Computed values

compound  case  functional  remark  result
t-ZrO₂ (001) slab in vacuum (P42/nmc, 6 cation layers)  hkl in the 3.6 × 3.6 × 5.2 Å cell setting, O → 2 F substitution at a coverage of 1 per 26 Å² on each surface  r2SCAN+rVV10  not checked against measurements; the film left that phase as it relaxed, and what it became depends on the search  excess energy normalised to surface area, averaged over both sides, taking the crystal and free HF and H₂O at 0 K as zero -0.064 J m-2; formation energy relative to bulk monoclinic P21/c and gas-phase HF and H₂O at 0 K 43.6 meV per cation
freestanding (101)-oriented Hf₀.₅Zr₀.₅O₂ thin film 8 cation layers thick, cut from the ferroelectric orthorhombic Pca2_1 phase  polarization along the c axis, alternating Hf/Zr layers, coverage of 1 HCl per 37 Å² on each surface  PBEsol on r2SCAN+rVV10 geometries  not checked against measurements; includes the effect of the field from its faces' net charge; it may have no barrier to the lower form; only metastable  surface excess energy per unit area relative to the parent crystal and gaseous HCl at 0 K, averaged over both sides 0.730 J m-2; E_rel w.r.t. monoclinic P21/c bulk and HCl(g) at 0 K 265.0 meV per cation
unsupported (0001) film of hexagonal (P-3m1) La₂O₃, 4 cation layers thick  Miller indices referred to a 3.9 × 3.9 × 6.1 Å cell, 2×2 surface cell, 5 HF adsorbed per 53 Å² cell on each surface  r2SCAN on r2SCAN+rVV10 geometries  not checked against measurements; the film left that phase as it relaxed, and what it became depends on the search; the phase may yet survive in DFT  surface excess energy per unit area relative to the parent crystal and gaseous HF at 0 K, averaged over both sides -2.257 J m-2; ΔE vs. bulk hexagonal (P-3m1) plus isolated HF at 0 K -940.8 meV per cation; total-energy change on adsorption per HF added to the pristine slab (negative if stabilizing) -2.033 eV
freestanding (0001)-oriented film of wurtzite ZnO (P63mc, 6 cation layers thick)  2×2 in-plane supercell, A = 36 Å², 4 OH⁻ added to the positive termination and an equal number of H⁺ to the negative one  PBEsol on r2SCAN+rVV10 geometries  not checked against measurements; unsure, as the film's gap is nearly or fully closed in r2SCAN+rVV10; without spin, though a triplet is lower in r2SCAN+rVV10; includes the effect of the field from its faces' net charge  surface excess energy per unit area relative to the parent crystal and gaseous H₂O at 0 K, averaged over both sides 1.076 J m-2; total energy referenced to the bulk P63mc wurtzite crystal and isolated H₂O molecules (T = 0 K) 202.3 meV per cation